Computed values

When La5Ga2Ge5 in C2/m is calculated with r²SCAN, the bare intraband plasma frequency ħω_p is 2.11 eV, the minimum Drude plasma frequency over polarization directions is 1.96 eV, the lowest-energy plasmon is 13.32 eV, the solar absorptivity of the opaque material is 47 %, the visible light transmittance of a 10 nm film is 25 % and the hyperbolic bandwidth is 0.00 eV.